Simulation summary

crystal; system; method; spin magnetic moment within the atom-centered spheres of the MoBr at 169.7 fs into the trajectory [μ_B]; spin magnetic moment within the atom-centered spheres of the MoBr at 229.36 fs into the trajectory [μ_B]; spin magnetic moment within the atom-centered spheres of the MoBr at 313.36 fs into the trajectory [μ_B]
initially clean Mo(110) with 3.6 Br atoms added per nm²; recoil ejection of MoBr from the surface, recoil of 9.744 eV along the outward normal given to the entire MoBr group with the ligands it shares with neighbours, 10 Mo–Mo and 2 Br–Mo surface bonds, Mo 2.07 Å beneath the top atom, cell area 0.84 nm², 0 K, one trajectory; r2SCAN molecular dynamics; 3.90; 4.04; 4.05